At the r²SCAN0 level, YAuGe (space group P63mc) shows an energy of formation of -0.97 eV per atom. According to rev-vdW-DF2, orthorhombic Ag2SO4 (space group Fddd) has an energy of formation of -0.89 eV per atom. Experimentally, it has a formation enthalpy of -715 kJ/mol, or -1.06 eV/atom (orthorhombic, 298 K). According to HSE06, CsCl-type PdLu (space group Pm-3m) has an energy of formation of -1.01 eV per atom. According to vdW-DF2, alpha-Na2B4O7 has an energy of formation of -2.56 eV per atom. When it is measured, the formation enthalpy is -786.6 kcal/mol (298 K, crystalline). At the rev-vdW-DF2 level, Ag2PdO2 (space group Immm) shows an energy of formation of -0.28 eV per atom. According to B3LYP, β-Cs2SO4 has an energy of formation of -1.93 eV per atom. In experiments on it, the formation enthalpy is -349.8 kcal/mol, or -2.167 eV/atom (298 K). At the optB88-vdW level, CuLaOSe (space group P4/nmm) shows an energy of formation of -2.16 eV per atom. According to vdW-DF2, NbCuK2S4 (space group Fddd) has an energy of formation of -1.24 eV per atom. According to HSE06, RbScSe2O6 (space group P6_3mc) has an energy of formation of -1.79 eV per atom. According to optB86b-vdW, Mn2BaSb2 (space group I4/mmm) has an energy of formation of -0.42 eV per atom. At the rVV10 level, Fe2GeO4 (space group Fd-3m) shows an energy of formation of -1.37 eV per atom. According to PBE, KZn4B3O9 (space group P2/c) has an energy of formation of -1.94 eV per atom. At the PBE+D3 level, mullite-type Fe4Bi2O9 (remark: D3 may have made this false) shows an energy of formation of -1.30 eV per atom. According to optB88-vdW, Ag2KSbS4 (space group I-42m) has an energy of formation of -0.43 eV per atom. According to PBE+D3, vulcanite CuTe (space group Pmmn) has an energy of formation of -0.01 eV per atom. In experiments on it, the formation enthalpy is -6 kcal/mol (298 K). According to r²SCAN+rVV10, Y-124 (Cu4YBa2O8) has an energy of formation of -1.95 eV per atom. At the RPBE level, Ni3Sn-type Mg0.75Cd0.25 shows an energy of formation of -0.07 eV per atom. Experiment gives it a formation enthalpy of -22.6 kJ/mol for CdMg3 (298 K). According to revTPSS, La5Ge3 (space group P6_3/mcm) has an energy of formation of -0.76 eV per atom. At the rev-vdW-DF2 level, SnGa4Ba4Se12 (space group P-42_1c) shows an energy of formation of -1.20 eV per atom. At the LAK level, rocksalt SrO (space group Fm-3m) shows an energy of formation of -2.96 eV per atom. When it is measured, the formation enthalpy is -141.1 kcal/mol (298 K). According to r²SCAN+rVV10, corrected for spin-orbit coupling, InI (space group Cmcm) has an energy of formation of -0.51 eV per atom. Experiment gives InI (Cmcm) a formation enthalpy of -116.3 kJ/mol (298 K). According to MS2, Fe2Ca2O5 (space group Pnma) has an energy of formation of -2.18 eV per atom. In the lab, it shows a formation enthalpy of -511.3 kcal/mol, or -2.4636 eV/atom (298 K). At the r2SCAN level, covellite CuS shows an energy of formation of -0.29 eV per atom. Measurements on CuS (P63/mmc) find a formation enthalpy of -53.1 kJ/mol, or -0.275 eV/atom (covellite, 298.15 K). At the HSE06, corrected for spin-orbit coupling level, calciotantite (Ta4CaO11) shows an energy of formation of -3.06 eV per atom.